According to r2SCAN+rVV10, a gain peak (mostly the symmetric N-H stretch of weakly hydrogen-bonded NH2 bonded to Si) in the infrared difference spectrum (after less before, reacting groups only, field normal to the surface, 20 cm-1 line width) of the step N-H* + SiMe3Cl → N-SiMe3* + HCl on β-Si3N4(0001) with 6.0 NH2 and 6.0 NH per nm² (1.5 nm² cell) (remark: such values missed their lab check in r2SCAN+rVV10; the product may have lower forms) has a harmonic wavenumber of 3515 cm⁻¹.
At the r2SCAN+rVV10 level, the band of the bend of OH bonded to Si (mixed with the bend of CH bonded to two C and Hf; the higher in wavenumber of 2 such; one mode per cell) at the reacting site after the step O-H* + Hf(MeCp)2Me(OMe) → O-Hf(MeCp)2(OMe)* + CH4 on α-cristobalite SiO2(101) with 4.9 single silanols per nm² (1.6 nm² cell) (remark: such values missed their lab check in r2SCAN+rVV10; the product may have lower forms) shows a harmonic wavenumber of 1055 cm⁻¹.
According to r2SCAN+rVV10, the band of the Si-Si stretch of SiH3 bonded to Si (mixed with the motion of the slab's own bonds; one mode per cell) at the reacting site after the step SiH4(g) → SiH3* + H* (at the two atoms of one dimer (bare Si and bare Si)) on clean Si(001)-2×1 (2.4 nm² cell) (remark: the product may have lower forms) has a harmonic wavenumber of 462 cm⁻¹.
At the r2SCAN+rVV10 level, the band of the Hf-O stretch of OH bonded to two Hf (mixed with the skeletal bend at Hf bonded to two Cl and four O; one mode per cell) at the reacting site after the step O-HfCl3* + H2O → O-HfCl2(OH)* + HCl (earlier: HfCl4 binds at O-H and loses Cl as HCl) on hydroxylated monoclinic HfO2(-111), with 2.3 terminal OH and 2.3 bridging OH per nm² (1.3 nm² cell) (remark: such values missed their lab check in r2SCAN+rVV10; the product may have lower forms; less sure, as it couples to atoms that were held) shows a harmonic wavenumber of 438 cm⁻¹ and a harmonic wavenumber with deuterium substituted for hydrogen of 423 cm⁻¹.
At the r²SCAN level, the H_{i} defect in alpha-Al2O3 in R-3c, #167 (charge -1, S6 symmetry, local vibrational mode: the 2nd highest of 2, a bend or wag of H across its bonds to Al and Al, 2-fold degenerate) shows a harmonic wavenumber of 1397 cm⁻¹, an ω_harm (reduced displacement set for functional comparison) of 1400 cm⁻¹ and a wavenumber ν̃ in the harmonic approximation for ²H on the defect's H site of 1021 cm⁻¹.
At the r2SCAN+rVV10 level, the band of the antisymmetric N-C stretch of CH3 bonded to N (mixed with the skeletal bend at Hf bonded to five N; 2 modes per cell) at the reacting site after the step N-H* + Hf(NMe2)4 → N-Hf(NMe2)3* + HNMe2 on AlN(10-10), with one NH2 on each top Al and one H on each top N (0.9 nm² cell) (remark: noisy force constants; the product may have lower forms) shows an intensity-weighted ⟨ν̃_harm⟩ of 1171 cm⁻¹ and a harmonic wavenumber with deuterium substituted for hydrogen of 1170 cm⁻¹.
According to ωB97X-D3(BJ), gaseous GeHF⁺ (doublet, cation of: fluorogermylene) has a harmonic vibrational wavenumber (mode 1 of 3, in increasing order) of 557 cm⁻¹, a harmonic vibrational wavenumber (mode 2 of 3, in increasing order) of 814 cm⁻¹ and a harmonic vibrational wavenumber (mode 3 of 3, in increasing order) of 1734 cm⁻¹.
At the HSE06 at r2SCAN's lattice level, the Ti_{Si}–C_{i} center in 4H-SiC (4H polytype, charge 0, Cs symmetry, local vibrational mode: the highest of 3, mainly a stretch of C-C) shows a harmonic wavenumber of 1584 cm⁻¹.
According to HSE06 at r2SCAN's lattice, the H_{i}–O_{i} center in c-In2O3 (charge +1, C1 symmetry, local vibrational mode: the highest of 4, mainly a stretch of O-H) (remark: rough, as the stretch pulls hard on its neighbours) has an ω_harm (80-site cell, 1 k-point) of 2764 cm⁻¹.
According to ωB97X-D3(BJ), gaseous PtI3⁻ (singlet, anion of: platinum triiodide) has a harmonic vibrational wavenumber (mode 1 of 6, in increasing order) of 46 cm⁻¹, a harmonic vibrational wavenumber (mode 2 of 6, in increasing order) of 64 cm⁻¹, a harmonic vibrational wavenumber (mode 3 of 6, in increasing order) of 65 cm⁻¹, a harmonic vibrational wavenumber (mode 4 of 6, in increasing order) of 169 cm⁻¹, a harmonic vibrational wavenumber (mode 5 of 6, in increasing order) of 220 cm⁻¹ and a harmonic vibrational wavenumber (mode 6 of 6, in increasing order) of 234 cm⁻¹.
At the r²SCAN level, the Mg_{Zn}–H_{i} center in wurtzite ZnO (charge +1, Cs symmetry, local vibrational mode: the 2nd highest of 7 found about its light atoms, a bend or wag of H across its bond to O) shows a harmonic wavenumber of 663 cm⁻¹ and a harmonic vibrational frequency with ¹⁸O substituted for ¹⁶O at an O site 0.97 Å from the defect H atom of 659 cm⁻¹.
According to GGA-PBEsol, the band of the Ge-H stretch of GeH bonded to three Ge (3 modes per cell) at the reacting site before the step O-H* + HfCl4 → O-HfCl3* + HCl on Ge(100)-2×1 saturated with one OH and one H per dimer (OH groups aligned on one side of the row) (cell covering 1.3 square nanometres) has an intensity-weighted ⟨ν̃_harm⟩ of 2009 cm⁻¹.